DFT results

r2SCAN+rVV10 shifted to the HSE06 gap run on Cs3Pr2ErTe6 (space group C2/m) finished: refractive index at long wavelengths = 2.47, electronic permittivity = 6.12, refractive index at 589 nm = 2.79, birefringence at long wavelengths = 0.129, birefringence at 589 nm = 0.253, onset of direct absorption at 1 per μm = 2.63 eV
r2SCAN+rVV10 shifted to the HSE06 gap run on CsRbK2OBr2 (space group I4mm) finished: refractive index at long wavelengths = 1.65, electronic permittivity = 2.73, refractive index at 589 nm = 1.70, birefringence at long wavelengths = 0.077, birefringence at 589 nm = 0.106, onset of direct absorption at 1 per μm = 2.58 eV
r2SCAN+rVV10 shifted to the HSE06 gap run on Ca(O2)2 (space group P2/m) finished: refractive index at long wavelengths = 1.75, electronic permittivity = 3.05, refractive index at 589 nm = 1.91, birefringence at long wavelengths = 0.263, birefringence at 589 nm = 0.296, onset of direct absorption at 1 per μm = 2.36 eV
r2SCAN+rVV10 shifted to the HSE06 gap run on PuIClF (space group R3m) finished: refractive index at long wavelengths = 1.96, electronic permittivity = 3.83, refractive index at 589 nm = 2.02, birefringence at long wavelengths = 0.011, birefringence at 589 nm = 0.025, onset of direct absorption at 1 per μm = 2.73 eV
r2SCAN shifted to the HSE06 gap run on YSnO2N (space group P63cm) finished: refractive index at long wavelengths = 2.11, electronic permittivity = 4.47, refractive index at 589 nm = 2.18, birefringence at long wavelengths = 0.061, birefringence at 589 nm = 0.069, Abbe number = 22
r2SCAN+U shifted to the HSE06 gap run on TlNiPdF5 (space group Imma) finished: refractive index at long wavelengths = 1.77, electronic permittivity = 3.13, refractive index at 589 nm = 1.81, birefringence at long wavelengths = 0.048, birefringence at 589 nm = 0.056, onset of direct absorption at 1 per μm = 2.72 eV
r2SCAN+U shifted to the HSE06 gap run on TlNi3O6 (space group C2/m) finished: refractive index at long wavelengths = 2.71, electronic permittivity = 7.35, refractive index at 589 nm = 3.60, birefringence at long wavelengths = 0.333, birefringence at 589 nm = 0.740, onset of direct absorption at 1 per μm = 1.95 eV
r2SCAN+U shifted to the HSE06 gap run on AcFePuO6 (space group P312) finished: refractive index at long wavelengths = 2.13, electronic permittivity = 4.54, refractive index at 589 nm = 2.23, birefringence at long wavelengths = 0.175, birefringence at 589 nm = 0.240, onset of direct absorption at 1 per μm = 2.61 eV
r2SCAN shifted to the HSE06 gap run on RbZn2P3O10 (space group C2/c) finished: refractive index at long wavelengths = 1.53, electronic permittivity = 2.34, refractive index at 589 nm = 1.54, birefringence at long wavelengths = 0.021, birefringence at 589 nm = 0.021, Abbe number = 77
r2SCAN+U+rVV10 shifted to the HSE06 gap run on Rb3KCr2Cl9 (space group P-3m1) finished: refractive index at long wavelengths = 2.47, electronic permittivity = 6.09, refractive index at 589 nm = 1.47, birefringence at long wavelengths = 1.385, birefringence at 589 nm = 0.812, onset of direct absorption at 1 per μm = 0.56 eV
r2SCAN shifted to the HSE06 gap run on Rb3TlCr2O8 (space group P-3m1) finished: refractive index at long wavelengths = 1.96, electronic permittivity = 3.83, refractive index at 589 nm = 2.04, birefringence at long wavelengths = 0.005, birefringence at 589 nm = 0.008, Abbe number = 14
r2SCAN shifted to the HSE06 gap+SOC run on CsAt (space group Pm-3m) finished: refractive index at long wavelengths = 1.96, electronic permittivity = 3.85, refractive index at 589 nm = 2.05, Abbe number = 14, onset of direct absorption at 1 per μm = 3.19 eV, computed onset above band gap = 0.04 eV
r2SCAN+rVV10 shifted to the HSE06 gap run on K2ReCl5F (space group I4mm) finished: refractive index at long wavelengths = 1.79, electronic permittivity = 3.21, refractive index at 589 nm = 1.84, birefringence at long wavelengths = 0.078, birefringence at 589 nm = 0.095, Abbe number = 21
r2SCAN shifted to the HSE06 gap run on Ba3Y2O5F2 (space group I4/mmm) finished: refractive index at long wavelengths = 1.82, electronic permittivity = 3.32, refractive index at 589 nm = 1.85, birefringence at long wavelengths = 0.015, birefringence at 589 nm = 0.016, Abbe number = 41
r2SCAN shifted to the HSE06 gap run on Rb3CuCd2F9 (space group C2/m) finished: refractive index at long wavelengths = 1.49, electronic permittivity = 2.22, refractive index at 589 nm = 1.50, birefringence at long wavelengths = 0.012, birefringence at 589 nm = 0.013, Abbe number = 78
r2SCAN shifted to the HSE06 gap run on K4Y3BiO8 (space group R-3m) finished: refractive index at long wavelengths = 1.93, electronic permittivity = 3.72, refractive index at 589 nm = 1.98, birefringence at long wavelengths = 0.099, birefringence at 589 nm = 0.104, Abbe number = 27
r2SCAN shifted to the HSE06 gap run on KNaIrF6 (space group P312) finished: refractive index at long wavelengths = 1.48, electronic permittivity = 2.18, refractive index at 589 nm = 1.51, birefringence at long wavelengths = 0.023, birefringence at 589 nm = 0.047, onset of direct absorption at 1 per μm = 2.25 eV
r2SCAN shifted to the HSE06 gap run on Hg2GeSiP4 (space group I-4) finished: refractive index at long wavelengths = 3.44, electronic permittivity = 11.9, refractive index at 589 nm = 4.28, birefringence at long wavelengths = 0.042, birefringence at 589 nm = 0.072, onset of direct absorption at 1 per μm = 1.66 eV
r2SCAN+U shifted to the HSE06 gap run on CoSb2O6 (space group P-31m) finished: refractive index at long wavelengths = 1.97, electronic permittivity = 3.88, refractive index at 589 nm = 2.01, birefringence at long wavelengths = 0.079, birefringence at 589 nm = 0.077, Abbe number = 31
r2SCAN+U shifted to the HSE06 gap run on Cu2CoSiO5 (space group C2/m) finished: refractive index at long wavelengths = 1.90, electronic permittivity = 3.61, refractive index at 589 nm = 1.96, birefringence at long wavelengths = 0.061, birefringence at 589 nm = 0.068, Abbe number = 17
r2SCAN+U+rVV10 shifted to the HSE06 gap run on Cs2TlMoCl6 (space group Fm-3m) finished: refractive index at long wavelengths = 1.90, electronic permittivity = 3.61, refractive index at 589 nm = 1.98, Abbe number = 15, onset of direct absorption at 1 per μm = 3.71 eV, computed onset above band gap = 0.03 eV
r2SCAN shifted to the HSE06 gap run on In3Ga5O12 (space group Ia-3d) finished: refractive index at long wavelengths = 1.96, electronic permittivity = 3.84, refractive index at 589 nm = 2.01, Abbe number = 28, onset of direct absorption at 1 per μm = 3.80 eV, computed onset above band gap = 0.41 eV
r2SCAN+rVV10 shifted to the HSE06 gap run on RbSrIrCl6 (space group P312) finished: refractive index at long wavelengths = 1.72, electronic permittivity = 2.96, refractive index at 589 nm = 1.75, birefringence at long wavelengths = 0.012, birefringence at 589 nm = 0.013, Abbe number = 33
r2SCAN shifted to the HSE06 gap run on BiSnF7 (space group P21/c) finished: refractive index at long wavelengths = 1.59, electronic permittivity = 2.52, refractive index at 589 nm = 1.61, birefringence at long wavelengths = 0.013, birefringence at 589 nm = 0.014, Abbe number = 44
r2SCAN+rVV10 shifted to the HSE06 gap run on C14H14Cl2Zr (space group C2/c) finished: refractive index at long wavelengths = 1.88, electronic permittivity = 3.54, refractive index at 589 nm = 1.95, birefringence at long wavelengths = 0.151, birefringence at 589 nm = 0.195, Abbe number = 16
r2SCAN shifted to the HSE06 gap+SOC run on LiHAt (space group C2/m) finished: refractive index at long wavelengths = 1.85, electronic permittivity = 3.44, refractive index at 589 nm = 1.92, birefringence at long wavelengths = 0.052, birefringence at 589 nm = 0.061, Abbe number = 18
r2SCAN shifted to the HSE06 gap run on Ca6Al7O16F (space group I-42d) finished: refractive index at long wavelengths = 1.60, electronic permittivity = 2.55, refractive index at 589 nm = 1.61, birefringence at long wavelengths = 0.002, birefringence at 589 nm = 0.002, Abbe number = 56; vs lab value: Ca6Al7O16F (cubic, I-43d): refractive index = 1.601 (at 589 nm)
r2SCAN shifted to the HSE06 gap run on CaGeSe2 (space group Pmc2_1) finished: refractive index at long wavelengths = 3.38, electronic permittivity = 11.4, refractive index at 589 nm = 3.73, birefringence at long wavelengths = 0.823, birefringence at 589 nm = 0.912, onset of direct absorption at 1 per μm = 1.02 eV
r2SCAN+rVV10 shifted to the HSE06 gap run on Ba2OSe (space group Pnma) finished: refractive index at long wavelengths = 2.04, electronic permittivity = 4.18, refractive index at 589 nm = 2.14, birefringence at long wavelengths = 0.042, birefringence at 589 nm = 0.067, Abbe number = 13
r2SCAN+U+rVV10 shifted to the HSE06 gap run on Mn2SiO3(OH)2·H2O (space group Pca21) finished: refractive index at long wavelengths = 1.67, electronic permittivity = 2.80, refractive index at 589 nm = 1.69, birefringence at long wavelengths = 0.005, birefringence at 589 nm = 0.003, Abbe number = 55; vs lab value: refractive index = 1.688 (nchwaningite, at 589 nm, middle principal value)
r2SCAN+U shifted to the HSE06 gap run on Sr2W3O10 (space group C2/m) finished: refractive index at long wavelengths = 2.42, electronic permittivity = 5.86, refractive index at 589 nm = 2.35, birefringence at long wavelengths = 0.196, birefringence at 589 nm = 0.266, onset of direct absorption at 1 per μm = 0.95 eV
r2SCAN+U shifted to the HSE06 gap run on K3FeF6 (space group Fm-3m) finished: refractive index at long wavelengths = 1.42, electronic permittivity = 2.03, refractive index at 589 nm = 1.43, Abbe number = 64, onset of direct absorption at 1 per μm = 6.50 eV, computed onset above band gap = 1.08 eV; vs lab value: K3FeF6 (phase not stated): refractive index = 1.416 (at 589 nm)